β-Si3N4(0001) with 6.0 NH2 and 6.0 NH per nm², band of the N-H stretch of hydrogen-bonded NH bonded to two Si (2 modes per cell) at the reacting site after the step N-H* + SiMe2(NMe2)2 → N-SiMe2(NMe2)* + HNMe2, 1.5 nm² cell
functional: rev-vdW-DF2
remark: the product may have lower forms
mean bond length ⟨r⟩ of the stretching bonds: 1.035 Å